According to PBEsol on HSE06 geometries, a pair made of N incorporated on the O sublattice and N incorporated on the O sublattice in rutile SnO2 (charge -1, spin 1/2, about Cs symmetry, nucleus: Sn with 1 N at 2.01 Å and 5 O at 2.09 to 2.10 Å, 3.57 Å from the atom with the most spin) (remark: the isotropic part lacks core polarization) has an isotropic ¹¹⁹Sn hyperfine coupling constant A_iso of 89.8 MHz and a ¹¹⁹Sn dipolar hyperfine coupling T (A∥ = a_iso + 2T) of 1.69 MHz.